Computed values

- ordered Mo0.5W0.5O3 (space group No. 35): r2SCAN+rVV10 (remark: doubtful: the cell and its end members may not have kept one structure) energy of mixing from WO3 and MoO3 in the P-421m structure 4.132 meV/atom